DFT results

## La4GePS2 in P2/m, monoclinic
r2SCAN+rVV10 results
reflectance (450 nm): 30 %
reflectance (550 nm): 27 %
reflectance (633 nm): 27 %
reflectance (650 nm): 27 %

## GdNiAl in P-62m
r2SCAN results
reflectance (450 nm): 52 %
reflectance (550 nm): 54 %
reflectance (633 nm): 56 %
reflectance (650 nm): 55 %

## Bi3Pd4Ba2Li in P-4m2, tetragonal
r2SCAN+rVV10 results
reflectance (450 nm): 39 %
reflectance (550 nm): 43 %
reflectance (633 nm): 49 %
reflectance (650 nm): 49 %

## CuSrGe in P-6m2, hexagonal
r2SCAN results
reflectance (450 nm): 54 %
reflectance (550 nm): 67 %
reflectance (633 nm): 65 %
reflectance (650 nm): 64 %

## Zr8ZnC4 in I4/m
r2SCAN results
reflectance (450 nm): 40 %
reflectance (550 nm): 40 %
reflectance (633 nm): 44 %
reflectance (650 nm): 45 %

## Au2SnBi in Pmmn
r2SCAN+rVV10 results
reflectance (450 nm): 66 %
reflectance (550 nm): 74 %
reflectance (633 nm): 76 %
reflectance (650 nm): 76 %

## TaNb4W3 in Pmna
r2SCAN results
reflectance (450 nm): 54 %
reflectance (550 nm): 56 %
reflectance (633 nm): 57 %
reflectance (650 nm): 58 %

## Ag8Pd3 in C2/m, monoclinic
r2SCAN results
reflectance (450 nm): 51 %
reflectance (550 nm): 57 %
reflectance (633 nm): 61 %
reflectance (650 nm): 62 %

## Ti2Ta2Pt in I4/mmm
r2SCAN results
reflectance (450 nm): 53 %
reflectance (550 nm): 60 %
reflectance (633 nm): 66 %
reflectance (650 nm): 67 %

## Ca4P in Pm-3m, cubic
r2SCAN+rVV10 results
reflectance (450 nm): 37 %
reflectance (550 nm): 33 %
reflectance (633 nm): 32 %
reflectance (650 nm): 34 %

## Ta2Al4C5 in R-3m
r2SCAN results
reflectance (450 nm): 40 %
reflectance (550 nm): 31 %
reflectance (633 nm): 29 %
reflectance (650 nm): 28 %

## Rh2TiSc in P4/mmm, tetragonal
r2SCAN results
reflectance (450 nm): 42 %
reflectance (550 nm): 41 %
reflectance (633 nm): 51 %
reflectance (650 nm): 52 %

## ZnAu2Mg3Sc2 in P-4m2, tetragonal
r2SCAN results
reflectance (450 nm): 38 %
reflectance (550 nm): 43 %
reflectance (633 nm): 52 %
reflectance (650 nm): 53 %

## NiLa2Te in R-3m, rhombohedral
r2SCAN+rVV10 results
reflectance (450 nm): 43 %
reflectance (550 nm): 40 %
reflectance (633 nm): 35 %
reflectance (650 nm): 32 %

## Cu2Au2Sn in P4/mbm
r2SCAN results
reflectance (450 nm): 63 %
reflectance (550 nm): 71 %
reflectance (633 nm): 75 %
reflectance (650 nm): 76 %

## La2TaIr3Si4 in P-4m2
r2SCAN results
reflectance (450 nm): 46 %
reflectance (550 nm): 46 %
reflectance (633 nm): 49 %
reflectance (650 nm): 50 %